Within r2SCAN ΔSCF on r2SCAN+rVV10 geometries, a C atom (in C8H10O2Ru; bonded to 2 H, C and Ru; one of 2 alike) of reacted tricarbonyl(2,3-dimethylbutadiene)ruthenium (split into C8H10O2Ru (on Mo) and CO (on Mo)) on bare Mo(110) (coverage 0.89 per nm²) (remark: its lab check passed, but had no case like this; other products may be lower) is found to have a core-level C 1s binding energy (from the Fermi level, calibrated to one measured line) of 283.68 eV. Within PBEsol ΔSCF on r2SCAN+rVV10 geometries, a C atom (in C4H10AlO4; bonded to H, O and 2 C) of the adsorbed product of the step O-AlMe(OiPr)* + O3 → O-Al(OiPr)(CH2-OOOH)* (earlier: AlMe2(OiPr) monomer binds at O-H and loses Me as CH4) on α-cristobalite SiO2(101) with 4.9 Q³ silanols/nm² (coverage 0.61 per nm²) (remark: its lab check passed, but had no case like this; the product may have lower forms) is found to have a core-level C 1s binding energy (from the vacuum level of the adsorbate-free surface, calibrated to one measured line) of 291.90 eV. Within r2SCAN ΔSCF on r2SCAN+rVV10 geometries, a C atom (bonded to 2 H, N and C) of intact adsorbed BuNH2 on non-crystalline HfO2 carrying 6.7 OH per nm² of surface (coverage 0.84 per nm²) (remark: its lab check passed, but had no case like this; one small patch, and a learned potential made the glass) is found to have a core-level C 1s binding energy (from the vacuum level of the adsorbate-free surface, calibrated to one measured line) of 290.66 eV. Within r2SCAN ΔSCF on r2SCAN+rVV10 geometries, a C atom (in CF; bonded to F, and to 3 Ru of the surface) of reacted CF2 (split into CF (on Ru) and F (on Ru)) on O(2×2)/Ru(0001) surface with hcp-site O at 1/4 ML coverage (coverage 0.99 per nm²) (remark: its lab check passed, but had no case like this; other products may be lower) is found to have a core-level C 1s binding energy (from the Fermi level, calibrated to one measured line) of 284.97 eV. Within PBEsol ΔSCF on r2SCAN+rVV10 geometries, a C atom (bonded to H, 2 C and Ru, and to Ir of the surface) of intact adsorbed RuCp2 on Ir(111), with a quarter layer of O in fcc hollows (2×2) (coverage 0.98 per nm²) (remark: its lab check passed, but had no case like this; partly dissociated, with a bond stretched by over 18%) is found to have a core-level C 1s binding energy (from the Fermi level, calibrated to one measured line) of 285.13 eV. Within PBEsol ΔSCF on r2SCAN+rVV10 geometries, a C atom (in C3H9Si; bonded to 3 H and Si; one of 3 alike) of the adsorbed product of the step Si-H* + SiMe3(NMe2) → Si-SiMe3* + HNMe2 on H-capped Si(110) with H bonded 1:1 to the top-layer Si atoms (coverage 0.80 per nm²) (remark: its lab check passed, but had no case like this; the product may have lower forms) is found to have a core-level C 1s binding energy (from the vacuum level of the adsorbate-free surface, calibrated to one measured line) of 288.74 eV. A C atom (bonded to 3 H and Al; one of 3 alike) of intact adsorbed AlMe3 on non-crystalline Al2O3 carrying 7.2 OH per nm² of surface (coverage 0.90 per nm²) was studied in r2SCAN ΔSCF on r2SCAN+rVV10 geometries (remark: its lab check passed, but had no case like this; one small patch, and a learned potential made the glass; the surface is metastable, as it has a lower form; at best metastable, as a reacted form is lower; a bond of the surface opens), where its core-level C 1s binding energy (from the vacuum level of the adsorbate-free surface, calibrated to one measured line) equals 287.87 eV. A C atom (bonded to O and 2 C, and to W of the surface) of intact adsorbed acetylacetone (enol) on clean W(110) (coverage 0.88 per nm²) was studied in RPBE ΔSCF on r2SCAN+rVV10 geometries (remark: its lab check passed, but had no case like this), where its core-level C 1s binding energy (from the Fermi level, calibrated to one measured line) equals 285.96 eV.